Simulation summary

formula & case & theory & remark & result \\
\hline
hexagonal titanium(10-10) contact to tetragonal actinium oxychloride (001) & - & r2SCAN+rVV10 with HSE06 band edges & this method failed a lab check: a barrier's change between two metals on one substrate & electron injection barrier 1.00 eV; hole injection barrier 4.69 eV \\
Im-3m Ta(100) on Pmc21 AlInN2(010) [wurtzite (10-10)] & - & r2SCAN+rVV10 with HSE06 band edges & this method failed a lab check: a barrier's change between two metals on one substrate & electron injection barrier 0.31 eV; hole injection barrier 2.21 eV \\
titanium monosulfide/zinc oxide (000-1) & - & r2SCAN with HSE06 band edges & this method failed its lab check & electron injection barrier -0.44 eV; hole injection barrier 2.94 eV \\
cubic YbHg(100) contact to rhombohedral iridium trifluoride (01-12) & - & r2SCAN+rVV10 with HSE06 band edges & this method failed a lab check: a barrier's change between two metals on one substrate & electron injection barrier 2.15 eV; hole injection barrier 1.08 eV \\
orthorhombic Hf3AlN(021) contact to tetragonal magnesium silicon arsenide (101) & - & r2SCAN+rVV10 with HSE06 band edges & this method failed a lab check: a barrier's change between two metals on one substrate & electron injection barrier 0.50 eV; hole injection barrier 1.26 eV \\
NbAu2/α-Ga2O3(0001) & - & r2SCAN with HSE06 band edges & this method failed its lab check & electron injection barrier 0.29 eV; hole injection barrier 4.33 eV \\
hexagonal molybdenum monocarbide (11-20) contact to rhombohedral CaMgC2O6(10-11) & - & r2SCAN+rVV10 with HSE06 band edges & this method failed a lab check: a barrier's change between two metals on one substrate & electron injection barrier 2.78 eV; hole injection barrier 4.41 eV \\
V3Sb on InP(110) & - & r2SCAN with HSE06 band edges & this method failed its lab check & electron injection barrier 0.51 eV; hole injection barrier 0.83 eV \\
Cu(111) on Li3PO4(010) (lithiophosphate structure) & - & r2SCAN+rVV10 with HSE06 band edges & - & electron injection barrier 4.28 eV \\
titanium monosilicide/silicon(111), with segregated Zn & - & r2SCAN with HSE06 band edges & this method failed its lab check & electron injection barrier 0.66 eV; hole injection barrier 0.46 eV \\
rock-salt terbium arsenide (100) contact to c-BN(100) & - & r2SCAN+rVV10 with HSE06 band edges & this method failed a lab check: a barrier's change between two metals on one substrate; 4f levels left out & electron injection barrier 4.09 eV; hole injection barrier 1.70 eV \\
NbSn2/AlGaN2(10-10) & - & r2SCAN with HSE06 band edges & this method failed its lab check & electron injection barrier 1.65 eV; hole injection barrier 2.54 eV \\
cubic dysprosium dihydride (111) contact to rhombohedral RbYS2(10-14) & - & r2SCAN+rVV10 with HSE06 band edges & this method failed a lab check: a barrier's change between two metals on one substrate; 4f levels left out & electron injection barrier 0.22 eV; hole injection barrier 3.01 eV \\
fcc copper(110) contact to cubic lanthanum hafnate (110) & - & r2SCAN+rVV10 with HSE06 band edges & this method failed a lab check: a barrier's change between two metals on one substrate & electron injection barrier 2.18 eV; hole injection barrier 3.72 eV \\
ScCu on F-terminated diamond(001) & - & r2SCAN with HSE06 band edges & this method failed its lab check & electron injection barrier 0.41 eV; hole injection barrier 4.88 eV \\
LaOs2/aluminum nitride (0001) & - & r2SCAN with HSE06 band edges & this method failed its lab check & electron injection barrier 2.92 eV; hole injection barrier 2.69 eV \\
Ag3Sb on GaN(000-1) & - & r2SCAN with HSE06 band edges & this method failed its lab check & electron injection barrier 2.15 eV; hole injection barrier 1.01 eV \\
monolayer phosphorene on Ni(111) & - & r2SCAN+rVV10 with HSE06 band edges & this method failed a lab check: a barrier's change between two contacts, against spectra & electron injection barrier 0.551 eV; hole injection barrier 0.966 eV \\
orthorhombic SrNbO3(100) contact to rhombohedral AgScO2(0001) & - & r2SCAN+rVV10 with HSE06 band edges & this method failed a lab check: a barrier's change between two metals on one substrate & electron injection barrier 2.42 eV; hole injection barrier 1.10 eV \\
Pb-terminated lead titanate (100) with a palladium(111) overlayer & - & r2SCAN+rVV10 with HSE06 band edges & - & electron injection barrier 1.90 eV \\
tungsten carbide/gallium nitride (000-1) & - & r2SCAN with HSE06 band edges & this method failed its lab check & electron injection barrier 0.16 eV; hole injection barrier 2.99 eV \\
gadolinium monosilicide/silicon(001), with segregated Ge & - & r2SCAN with HSE06 band edges & this method failed its lab check; 4f levels left out & electron injection barrier 0.32 eV; hole injection barrier 0.79 eV \\
pentatitanium trisilicide/silicon(110), with segregated Ba & - & r2SCAN with HSE06 band edges & this method failed its lab check & electron injection barrier 0.17 eV; hole injection barrier 0.94 eV \\
titanium monosilicide/silicon(111), with segregated O & - & r2SCAN with HSE06 band edges & this method failed its lab check & electron injection barrier 0.39 eV; hole injection barrier 0.73 eV \\
AgZn/aluminum nitride (0001) & - & r2SCAN with HSE06 band edges & this method failed its lab check & electron injection barrier 2.21 eV; hole injection barrier 3.40 eV \\
nickel monosilicide/Ga2AsSb(001) & - & r2SCAN with HSE06 band edges & this method failed a lab check: a barrier's change between two contacts on one III–V crystal; this method failed a lab check: a barrier's change between two nitrides or other such compounds on Si or Ge & electron injection barrier 0.13 eV; hole injection barrier 0.28 eV \\
titanium monoboride/germanium(110) & - & r2SCAN with HSE06 band edges & this method failed its lab check & electron injection barrier 0.52 eV; hole injection barrier 0.13 eV \\
arsenic replacing silicon at the interface between ZrSi2(010) and Si(001) & 1.69×10¹⁴ per cm² & HSE06 & an idealized interface; the same calculation in r2SCAN failed its lab check & electron Schottky barrier height 0.32 eV; hole Schottky barrier height 0.83 eV \\
Nb3Te on AlSb(001) & - & r2SCAN with HSE06 band edges & this method failed its lab check & electron injection barrier 1.20 eV; hole injection barrier 0.37 eV \\
Pt7Cu on β-Ga2O3(100) & - & r2SCAN with HSE06 band edges & this method failed its lab check & electron injection barrier 1.25 eV; hole injection barrier 2.93 eV \\
monoclinic cobalt monogermanide (110) contact to zircon-type zirconium silicate (110) & - & r2SCAN+rVV10 with HSE06 band edges & this method failed a lab check: a barrier's change between two metals on one substrate & electron injection barrier 1.92 eV; hole injection barrier 4.57 eV \\
Ca-terminated calcium zirconate (010) with an iridium(001) overlayer & - & r2SCAN+rVV10 with HSE06 band edges & - & electron injection barrier 2.36 eV \\